BiSb$_{3}$Te$_{6}$, two-dimensional structure; GLLB-SC (remark: doubtful); hole mass (harmonic mean over directions) 0.521 m_e
CuKO (No. 139), lattice fixed to that of RbCuO; RPBE; mean electron effective mass 0.64 electron masses